| Compound | Symmetry | Functional | Result | measured |
|---|---|---|---|---|
| Cr2Nb2O11 | R-3m | r²SCAN+U | calculated density 3.50 g/cm3; E_compound − E_competing phases 3 meV per atom | - |
| α-Cu(IO3)2 | - | r²SCAN+U | calculated density 5.19 g/cm3; E_compound − E_competing phases -60 meV per atom | density = 5.275 g/cm³ (α, monoclinic) |
| Sr3Al2O6 | I4/mmm | DFT-r2SCAN | calculated density 4.83 g/cm3; E_compound − E_competing phases 43 meV per atom; E_coh per atom 5.86 eV atom⁻¹ | - |
| orthorhombic MgV2Mo2S8 | Imm2 | DFT-r2SCAN | calculated density 3.92 g/cm3; E_compound − E_competing phases 118 meV per atom; E_coh per atom 4.59 eV atom⁻¹ | - |
| CdSnBiSb | R3m | r²SCAN+rVV10 | calculated density 6.45 g/cm3; E_compound − E_competing phases 129 meV per atom; E_coh per atom 2.45 eV atom⁻¹; total density of states (TDOS) at E_F 0.28 per eV per atom | - |
| monoclinic Li3SbO4 | P2/c | DFT-r2SCAN | calculated density 4.55 g/cm3; E_compound − E_competing phases -42 meV per atom; E_coh per atom 4.35 eV atom⁻¹ | - |
| rhombohedral Nd2CoS | R-3m | DFT-r2SCAN | calculated density 6.47 g/cm3; E_compound − E_competing phases 222 meV per atom; total density of states (TDOS) at E_F 0.45 per eV per atom | - |
| monoclinic TlBa2RuO6 | C2/m | DFT-r2SCAN | calculated density 7.73 g/cm3; E_compound − E_competing phases -15 meV per atom; E_coh per atom 4.85 eV atom⁻¹ | - |
| orthorhombic Ba2(CN2)F2 | Cmce | DFT-r2SCAN | calculated density 4.69 g/cm3; E_compound − E_competing phases 2 meV per atom; E_coh per atom 5.62 eV atom⁻¹ | - |
| tetragonal Nb3Au2 | I4/mmm | DFT-r2SCAN | calculated density 12.63 g/cm3; E_compound − E_competing phases -34 meV per atom; E_coh per atom 5.39 eV atom⁻¹; total density of states (TDOS) at E_F 0.68 per eV per atom | - |
| orthorhombic LiCo3Ga4 | Pmmm | DFT-r2SCAN | calculated density 7.92 g/cm3; E_compound − E_competing phases 57 meV per atom; E_coh per atom 3.57 eV atom⁻¹; total density of states (TDOS) at E_F 0.34 per eV per atom | - |
| rhombohedral Ti2CH | R-3m | DFT-r2SCAN | calculated density 4.55 g/cm3; E_compound − E_competing phases 39 meV per atom; E_coh per atom 5.60 eV atom⁻¹; total density of states (TDOS) at E_F 0.56 per eV per atom | - |
| tetragonal YPd2Si2 | I4/mmm | DFT-r2SCAN | calculated density 7.01 g/cm3; E_compound − E_competing phases -70 meV per atom; E_coh per atom 5.31 eV atom⁻¹; total density of states (TDOS) at E_F 0.42 per eV per atom | - |
| tetragonal MnGa2 | P4/mmm | r²SCAN+rVV10 | calculated density 6.68 g/cm3; E_compound − E_competing phases 25 meV per atom; E_coh per atom 3.34 eV atom⁻¹; total density of states (TDOS) at E_F 0.49 per eV per atom | - |
| tetragonal Ca3SnSe4 | P4/mmm | DFT-r2SCAN | calculated density 4.34 g/cm3; E_compound − E_competing phases 22 meV per atom; E_coh per atom 4.29 eV atom⁻¹ | - |
| monoclinic YSb3Se6 | P21/m | r²SCAN+rVV10 | calculated density 5.73 g/cm3; E_compound − E_competing phases 46 meV per atom; E_coh per atom 3.61 eV atom⁻¹ | - |